First-principles data

We ran r2SCAN+U on Fe1 O12 P4 (space group #62) and found that its principal component of the electric field gradient at the iron site is -0.70 ×10²¹ V/m² and its (Vxx − Vyy)/Vzz at the Fe site is 0.40.

We ran r2SCAN on YPd3Zn2 (space group P63/mmc) and found that its principal component of the electric field gradient at the yttrium site is -3.04 ×10²¹ V/m², its (Vxx − Vyy)/Vzz at the Y site is 0.00, its principal component of the electric field gradient at the zinc site is 3.25 ×10²¹ V/m², its (Vxx − Vyy)/Vzz at the Zn site is 0.00, its Zn NQCC (absolute value) is 9.59 MHz and its highest nuclear quadrupole resonance frequency of zinc is 2.88 MHz.

We ran r2SCAN on Ag1 Ru3 Sc4 (space group #123) and found that its principal component of the electric field gradient at the scandium site is -1.14 ×10²¹ V/m², its (Vxx − Vyy)/Vzz at the Sc site is 0.94, its Sc NQCC (absolute value) is 6.05 MHz, its highest nuclear quadrupole resonance frequency of scandium is 1.17 MHz, its principal component of the electric field gradient at the silver site is 1.48 ×10²¹ V/m² and its (Vxx − Vyy)/Vzz at the Ag site is 0.00.

We ran r2SCAN+rVV10 on Cs3 I9 Zr2 (space group #194) and found that its principal component of the electric field gradient at the zirconium site is -11.3 ×10²¹ V/m², its (Vxx − Vyy)/Vzz at the Zr site is 0.00, its Zr NQCC (absolute value) is 48.0 MHz and its highest nuclear quadrupole resonance frequency of zirconium is 14.4 MHz.

We ran r2SCAN on cubic Laves phase LaPt2 and found that its principal component of the electric field gradient at the lanthanum site is 0.00 ×10²¹ V/m².

When Ag2 Pd5 Pt2 (space group #2) is calculated with r2SCAN, the principal component of the electric field gradient at the silver site is -0.52 ×10²¹ V/m² and the (Vxx − Vyy)/Vzz at the Ag site is 0.62.

We ran r2SCAN on Ba1 Ca2 Mg1 (space group #99) and found that its principal component of the electric field gradient at the barium site is -3.22 ×10²¹ V/m², its (Vxx − Vyy)/Vzz at the Ba site is 0.00, its Ba NQCC (absolute value) is 18.4 MHz, its highest nuclear quadrupole resonance frequency of barium is 9.20 MHz, its principal component of the electric field gradient at the magnesium site is -0.12 ×10²¹ V/m² and its (Vxx − Vyy)/Vzz at the Mg site is 0.00.

When Li1 Ru2 Sc3 (space group #123) is calculated with r2SCAN, the principal component of the electric field gradient at the lithium site is -0.05 ×10²¹ V/m², the (Vxx − Vyy)/Vzz at the Li site is 0.00, the Li NQCC (absolute value) is 0.046 MHz, the highest nuclear quadrupole resonance frequency of lithium is 0.023 MHz, the principal component of the electric field gradient at the ruthenium site is 4.59 ×10²¹ V/m² and the (Vxx − Vyy)/Vzz at the Ru site is 0.00.

When LuFe2B2 (space group I4/mmm) is calculated with r2SCAN, the principal component of the electric field gradient at the lutetium site is -12.1 ×10²¹ V/m², the (Vxx − Vyy)/Vzz at the Lu site is 0.00, the Lu NQCC (absolute value) is 1017 MHz, the highest nuclear quadrupole resonance frequency of lutetium is 218 MHz, the principal component of the electric field gradient at the iron site is -1.40 ×10²¹ V/m² and the (Vxx − Vyy)/Vzz at the Fe site is 0.00.

We ran r2SCAN on Cu1 Pd1 Si2 Sr1 (space group #119) and found that its principal component of the electric field gradient at the strontium site is -0.01 ×10²¹ V/m², its principal component of the electric field gradient at the palladium site is 2.38 ×10²¹ V/m², its (Vxx − Vyy)/Vzz at the Pd site is 0.00, its Pd NQCC (absolute value) is 37.9 MHz, its highest nuclear quadrupole resonance frequency of palladium is 11.4 MHz and its principal component of the electric field gradient at the copper site is 0.71 ×10²¹ V/m².

When K3V(PO4)2 (space group P-3m1) is calculated with r2SCAN+U, the principal component of the electric field gradient at the vanadium site is 7.80 ×10²¹ V/m², the (Vxx − Vyy)/Vzz at the V site is 0.09, the V NQCC (absolute value) is 9.80 MHz, the highest nuclear quadrupole resonance frequency of vanadium is 2.10 MHz, the principal component of the electric field gradient at the phosphorus site is -3.16 ×10²¹ V/m² and the (Vxx − Vyy)/Vzz at the P site is 0.00.

We ran r2SCAN+rVV10 on As1 O10 V3 (space group #115) and found that its principal component of the electric field gradient at the arsenic site is 4.91 ×10²¹ V/m², its (Vxx − Vyy)/Vzz at the As site is 0.00, its As NQCC (absolute value) is 36.9 MHz and its highest nuclear quadrupole resonance frequency of arsenic is 18.4 MHz.